ZnMnCl4 (10-14) surface (R-3m) by r2SCAN+U+rVV10 → surface energy 0.33 J/m2
MgCd3S4 (1 2 0) surface (Pmn21) by r²SCAN → surface energy 0.48 J/m2
CdIn2GeN4 (1 0 3) surface (I-42m) by r²SCAN → surface energy 1.56 J/m2
La3ScO6 (11-23) surface (R-3) by r2SCAN+rVV10 → surface energy 1.15 J/m2
RbAu3Ga2 (1 1 0) surface (Pnma) by r²SCAN → surface energy 0.60 J/m2
beta-ZnP2 (1 0 -1) surface by r2SCAN+rVV10 → surface energy 0.92 J/m2
L12 VPd3 (1 1 1) surface by r²SCAN → surface energy 1.58 J/m2
delta-WN (10-10) surface by GGA-PBEsol → surface energy 1.67 J/m2
LuYO2(O2) (Cm), (201) surface by r²SCAN → surface energy 1.13 J/m2
RbLiMoO4 (1 0 1) surface (Cc) by r²SCAN → surface energy 0.38 J/m2
Heusler ErCu2In (1 1 0) surface by r²SCAN → surface energy 1.39 J/m2
Ti4Ir3 (1 1 -1) surface (P-1) by r²SCAN → surface energy 2.13 J/m2
Gd2TiO5 (2 1 0) surface (Pnma) by r²SCAN → surface energy 0.87 J/m2
Ca3Au4 (R-3), (14-50) surface by r2SCAN+rVV10 → surface energy 0.90 J/m2
Bi4MgTe7 (P-3m1), (0001) surface by r²SCAN → surface energy 0.04 J/m2
BaTaSe3 (10-10) surface (P63/mmc) by r²SCAN → surface energy 0.23 J/m2
bcc Cr (3 2 1) surface by r²SCAN → surface energy 2.95 J/m2; vs observed: Cr (bcc, Im-3m): mean surface energy = 2.2 J/m²
YAlC (0 1 1) surface (Cmcm) by r2SCAN+rVV10 → surface energy 1.56 J/m2
SrLa5Bi6 (1 0 -1) surface (C2/m) by r2SCAN+rVV10 → surface energy 0.61 J/m2
LiRa3Ti5Ta3O21 (1 0 0) surface (Cmc21) by r²SCAN → surface energy 1.13 J/m2
Ni4GaGe3 (1 2 0) surface (Pmc21), non-spin-polarized by r²SCAN → surface energy 1.28 J/m2
Cd4O3S (1 0 1) surface (I-42m) by r²SCAN → surface energy 0.84 J/m2
Al8SbAs7 (3 1 1) surface (F-43m) by r²SCAN → surface energy 1.00 J/m2
Ca2NiPd2 (1 1 2) surface (Immm), non-spin-polarized by r²SCAN → surface energy 1.04 J/m2
antiperovskite Co3ZnN (1 0 0) surface by r²SCAN → surface energy 1.82 J/m2
NaMgBO3 (0 0 1) surface (C2/c) by r2SCAN+rVV10 → surface energy 1.30 J/m2
C6O3N6 (P212121), (010) surface by r2SCAN+rVV10 (remark: perhaps lowered by a distortion) → surface energy 0.07 J/m2
Hg2Cd2ZnSe5 (I-4m2), (001) surface by r2SCAN+rVV10 → surface energy 0.25 J/m2
PtSi3P2 (P1), (-111) surface by r²SCAN (remark: may be polar) → surface energy 1.39 J/m2
Mg3In2Se6 (0001) surface (P-3m1) by r²SCAN → surface energy 0.03 J/m2
Cu2Ga2Te3Se (1 1 0) surface (C2) by r2SCAN+rVV10 → surface energy 0.55 J/m2
Ba5Ir6O18 (1 1 1) surface (Im-3) by r²SCAN (remark: perhaps lowered by a distortion) → surface energy 0.82 J/m2